Computed values

We ran OFR2 on Ti2SiGe (space group Cmmm, no. 65) (remark: doubtful) and found that its mean Fermi velocity is 3.147 10⁵ m/s.
We ran HSE06 on RuO2 (space group P42/mnm) (+1.5% biaxial strain in the (110) plane) and found that its lowest optical phonon at the zone centre (negative if imaginary) is 214.2 cm⁻¹.
When NaKSeS (space group P3m1, no. 156) is calculated with MACE-MPA-0 (machine-learned potential) (remark: without LO-TO splitting), the top optical phonon is 264 cm⁻¹.
We ran DD-r2SCANH on Na3AuSe2 (space group R-3c, no. 167) (same cell size and shape as Na3AuS2) and found that its calculated smallest direct gap is 4.362 eV.
When Ge2Si (space group Imma, no. 74) is calculated with PBEsol, the calculated band gap is 0.4 eV.
When CdHgTe2 (space group P-4m2, no. 115) (4/4 superlattice) is calculated with HSE06, the calculated band gap is 0.6 eV.
We ran v2-sregTM on vacancy-ordered double perovskite Rb2SnBr6 (space group Fm-3m) and found that its calculated smallest direct gap is 1.764 eV.
When CdZnSSe (space group P-6m2, no. 187) is calculated with PBEsol (remark: without LO-TO splitting), the top optical phonon is 250 cm⁻¹.
When CoPdNi2N (space group P4/mmm, no. 123) is calculated with r²SCAN, the lattice constant a is 3.797 Å, the lattice constant c is 3.741 Å, the density is 9.136 g/cm³ and the mean distance to the nearest neighbour is 2.041 Å.
When Mg2V2I3Br5 (space group Cm) is calculated with HSE06+D3(BJ) (remark: not the ground state), the net moment is 0.5 μB per atom.
We ran r²SCAN on SnGe2O6 (space group Ima2, no. 46) and found that its calculated band gap is 2.9 eV.
When gadolinium disilicate (Gd2Si2O7) (space group C2/m, no. 12) (under 10 GPa) is calculated with DD-r2SCANH, the largest spin moment on one atom is 6.938 μB.
We ran PBEsol on NaLaRuH6 (space group F-43m, no. 216) and found that its calculated band gap is 2.2 eV.
When RhPt (space group Pm-3m, no. 221) is calculated with PET-MAD-S 1.6 (machine-learned potential) (remark: without LO-TO splitting), the top optical phonon is 150 cm⁻¹.
When BaNi2Ge2O7 (space group I4/mmm, no. 139) is calculated with PBEsol (remark: not the ground state), the volume is 11 Å³ per atom.
When NiAg5 (space group Cmmm) (+1.5% biaxial strain in the (001) plane, other dimensions held) is calculated with MACE-MPA-0 (machine-learned potential), the energy relative to the unstrained cell is 4.309 meV/atom and the mean in-plane stress, positive in tension is 2.611 GPa.